Simulation summary

- ordered In0.4Al0.6As0.6P0.4 (space group No. 44): HSE06 hybrid DFT theoretical Eg 1.91 eV
- AgGaSe2O8 (space group No. 12), using the AgInSe2O8 cell parameters: r2SCAN0 theoretical Eg 4.07 eV
- AlN (space group R3m): HSE06 hybrid DFT theoretical Eg 5.13 eV; vs expt.: AlN (wurtzite, P63mc): band gap = 6.2 eV (298 K)
- CaBeSbH (space group No. 156): r2SCAN0 theoretical Eg 2.71 eV
- ordered ZrTe0.75S0.25 (space group No. 6): HSE06 hybrid DFT theoretical Eg 0.00 eV
- lead bromide PbBr3 (space group No. 12): HSE06 hybrid DFT theoretical Eg 2.83 eV
- thallium zinc rhodium iodide TlZnRhI6 (space group No. 149): revPBE0 theoretical Eg 2.88 eV
- ordered Hg0.5Zn0.5Se0.75Te0.25 (space group No. 8), (001) plane strained biaxially by +2.4%, remaining dimensions unchanged: HSE06 hybrid DFT theoretical Eg 0.60 eV
- Na2CdSnTe4 (space group I-4), on the lattice of Na2ZnSnTe4: HSE06 hybrid DFT theoretical Eg 2.02 eV
- In3Ga2N4As (space group No. 160), uniaxial [0001] strain of +1.5%: r2SCAN+SOC theoretical Eg 0.00 eV
- AgAlSiS4 (space group No. 82): B1WC theoretical Eg 3.92 eV
- Ti2CS (space group R3m), on the lattice of Hf2CS: HSE06 hybrid DFT theoretical Eg 0.00 eV; vs expt.: unstrained Ti2CS (MAX phase, P63/mmc): band gap = 0 eV (a metal, no gap)